DFT results

a bilayer of GaSe-type In2SeTe (Se-In-In-Te from the bottom) in AbbA CbbC stacking, sites lettered from the bottom, anions in capitals by DFT (LDA) (remark: not checked against measurements) → total energy relative to AbbA BaaB stacking -12.43 meV per unit cell, interlayer separation measured between the facing planes of atoms 2.866 Å, Δφ (electrostatic potential in vacuum, above minus below) 422.6 mV, ω_shear (rigid layers) 16.2 1/cm, LB mode frequency (rigid-layer approximation) 22.2 1/cm
bilayer of GaSe-type Ga2SSe (S-Ga-Ga-Se from the bottom) on GaS with its upper layer shifted 5/12 of the cell's long diagonal from AbbA AccA stacking, sites lettered from the bottom, anions in capitals, strained to a common lattice, AbbA BaaB is at 1/3 by r²SCAN+rVV10 (remark: not checked against measurements) → total energy relative to AbbA BaaB stacking 7.90 meV per unit cell, interlayer separation measured between the facing planes of atoms 3.255 Å, Δφ (electrostatic potential in vacuum, above minus below) 214.1 mV